First-principles data

bare Cu(111), tricarbonyl(1,3-cyclohexadiene)ruthenium adsorbed on a full inhibitor layer of acetic acid (bound by AcOH → C2H3O2* + ½ H2; 6.7 per nm²), 1.48 nm² cell, gas at 10 Pa
functional: transition-state theory on optB88-vdW//r²SCAN+rVV10
remark: not checked against measurements; with estimated vibrations
log10(equilibrium coverage) of the molecularly adsorbed species at 250 °C, as a fraction of sites and with reactions neglected: -10.1